DFT results

According to r2SCAN+rVV10, atomic Mo on a single HfSe₂ sheet (1T polytype, isolated adatom) has a distance to the nearest Se atom (at the easiest hop's saddle) of 2.43 Å, a height above the clean surface's outermost atom (at the easiest hop's saddle) of 0.28 Å, a Bader charge (at the easiest hop's saddle) of 0.45 e and a magnitude of its Hirshfeld spin moment (at the easiest hop's saddle) of 1.57 μB.